Formula  Space group  Method  Result
Ca2Mg6Zn3  P-62m  r²SCAN  ⟨q_Bader⟩(Ca) 1.38 e; ⟨q_Bader⟩(Mg) 0.82 e; ⟨q_Bader⟩(Zn) -2.57 e
orthorhombic V₃NiRu₂  Cmmm  r²SCAN  ⟨q_Bader⟩(V) 1.05 e; ⟨q_Bader⟩(Ni) -0.91 e; ⟨q_Bader⟩(Ru) -1.12 e
tetragonal CaTiTaIr₂  I-4m2  r²SCAN  ⟨q_Bader⟩(Ca) 1.42 e; ⟨q_Bader⟩(Ti) 1.42 e; ⟨q_Bader⟩(Ta) 1.20 e; ⟨q_Bader⟩(Ir) -2.02 e
monoclinic KBaInSb₂  C2/m  r2SCAN+rVV10  ⟨q_Bader⟩(K) 0.75 e; ⟨q_Bader⟩(Ba) 1.28 e; ⟨q_Bader⟩(In) 0.42 e; ⟨q_Bader⟩(Sb) -1.23 e
ScAgAuZn  F-43m  r²SCAN  ⟨q_Bader⟩(Sc) 1.63 e; ⟨q_Bader⟩(Ag) -0.57 e; ⟨q_Bader⟩(Au) -1.28 e; ⟨q_Bader⟩(Zn) 0.21 e
orthorhombic YCu₃Ga₂  Cmmm  r²SCAN  ⟨q_Bader⟩(Y) 1.70 e; ⟨q_Bader⟩(Cu) -0.41 e; ⟨q_Bader⟩(Ga) -0.24 e
tetragonal YAu₂GaAl  P4/nmm  r²SCAN  ⟨q_Bader⟩(Y) 1.79 e; ⟨q_Bader⟩(Au) -1.92 e; ⟨q_Bader⟩(Ga) 0.31 e; ⟨q_Bader⟩(Al) 1.74 e
Rb3NiH5  P4/mbm  r²SCAN  ⟨q_Bader⟩(Rb) 0.79 e; ⟨q_Bader⟩(Ni) 0.21 e; ⟨q_Bader⟩(H) -0.52 e